When Au$_{3}$KO$_{2}$ in P$\bar{3}$m1, #164 is calculated with DFT-PBE, the mean distance to the closest neighbouring atom is 2.329 Å, the length of lattice vector a is 6.123 Å, the lattice constant c is 4.667 Å and the mean bond length between the K site and its 18 nearest neighbours is 3.823 Å.
We ran DFT-PBEsol on MnCdGeO$_{4}$ in Imma, #74 (+2.4% equibiaxial strain in (001), other strain components zero) and found that its mean distance to the closest neighbouring atom is 1.998 Å, its shortest bond length from O to its first coordination sphere is 1.879 Å and its longest O–X distance (X = first-shell neighbor) is 2.307 Å.
We ran DFT-PBEsol on Ni$_{2}$Y$_{2}$SiTe in R3m, #160 (keeping the Y$_{2}$Pt$_{2}$SiTe lattice) and found that its mean distance to the closest neighbouring atom is 2.655 Å and its mean bond length between the Ni site and its 8 nearest neighbours is 2.786 Å.
When PtTiS$_{2}$Se$_{2}$ in P$\bar{3}$m1, #164 (keeping the SnPtS$_{2}$Se$_{2}$ lattice) is calculated with PBE+D3(BJ), the mean distance to the closest neighbouring atom is 2.510 Å and the mean bond length between the Ti site and its 6 nearest neighbours is 2.594 Å.
We ran DFT-PBEsol on AuAg in Pm (+0.75% shear strain between [010] and [001]) and found that its mean distance to the closest neighbouring atom is 2.848 Å, its shortest bond length from Ag to its first coordination sphere is 2.843 Å and its longest Ag–X distance (X = first-shell neighbor) is 2.917 Å.
We ran DFT-PBEsol on GeSi$_{2}$N$_{4}$ in Pm, #6 (+3% uniaxial deformation along [010], cell otherwise fixed) and found that its mean distance to the closest neighbouring atom is 1.762 Å, its shortest bond length from Si to its first coordination sphere is 1.731 Å and its longest Si–X distance (X = first-shell neighbor) is 1.793 Å.
We ran DFT-PBE on Sr2ScTaO6 in P4/mmm (+1.8% shear strain between [110] and [001]) and found that its mean distance to the closest neighbouring atom is 2.143 Å, its shortest bond length from Sr to its first coordination sphere is 2.715 Å and its longest Sr–X distance (X = first-shell neighbor) is 3.101 Å.
When Ba3ZrSn2O9 in P4/mmm (+2.4% biaxial strain in the (001) plane, other dimensions held) is calculated with DFT-PBE, the mean distance to the closest neighbouring atom is 2.291 Å, the shortest bond length from Ba to its first coordination sphere is 2.976 Å and the longest Ba–X distance (X = first-shell neighbor) is 3.044 Å.
We ran DFT-r2SCAN on AlB2-type Al$_{2}$Th (+2.4% uniaxial deformation along [0001], cell otherwise fixed) and found that its mean distance to the closest neighbouring atom is 2.803 Å, its shortest bond length from Al to its first coordination sphere is 2.542 Å and its longest Al–X distance (X = first-shell neighbor) is 2.542 Å.
We ran DFT-PBE on ordered Ba$_{0.5}$Ca$_{0.5}$ZrO$_{3}$ in P4/mmm, #123 (keeping the BaSrZr$_{2}$O$_{6}$ lattice) and found that its mean distance to the closest neighbouring atom is 2.255 Å and its mean bond length between the Ca site and its 12 nearest neighbours is 2.923 Å.
We ran DFT-PBEsol on ZnCa$_{3}$F$_{8}$ in Cmmm, #65 (-3.6% equibiaxial strain in (100), other strain components zero) and found that its mean distance to the closest neighbouring atom is 2.078 Å, its shortest bond length from Ca to its first coordination sphere is 2.154 Å and its longest Ca–X distance (X = first-shell neighbor) is 2.215 Å.
We ran DFT-PBEsol on a sheet of VCl$_{3}$ (biaxial strain ε$_{∥}$ = +3%) and found that its mean distance to the closest neighbouring atom is 2.360 Å, its vertical height h between the lowest and highest atoms is 2.685 Å, its shortest bond length from Cl to its first coordination sphere is 2.360 Å and its longest Cl–X distance (X = first-shell neighbor) is 2.360 Å.
We ran DFT-r2SCAN on Li5In4 in P-3m1 (+2.4% uniaxial strain along [11-20]) (remark: doubtful: the cell may not be fully relaxed) and found that its mean distance to the closest neighbouring atom is 2.877 Å and its shortest bond length from In to its first coordination sphere is 2.846 Å.
We ran DFT-PBEsol on MnP-type NiGe (+2.4% uniaxial deformation along [100], cell otherwise fixed) and found that its mean distance to the closest neighbouring atom is 2.340 Å, its shortest bond length from Ge to its first coordination sphere is 2.340 Å and its longest Ge–X distance (X = first-shell neighbor) is 2.498 Å.
We ran DFT-PBE on WGeSi in Pm, #6 (+2% equibiaxial strain in (001), other strain components zero) and found that its mean distance to the closest neighbouring atom is 2.648 Å, its shortest bond length from Ge to its first coordination sphere is 2.651 Å and its longest Ge–X distance (X = first-shell neighbor) is 2.793 Å.
When RbCs$_{2}$Ge$_{3}$I$_{9}$ in P$\bar{3}$m1, #164 (keeping the Cs$_{2}$RbSn$_{3}$I$_{9}$ lattice) is calculated with DFT-PBE, the mean distance to the closest neighbouring atom is 3.393 Å and the mean bond length between the Ge site and its 6 nearest neighbours is 3.138 Å.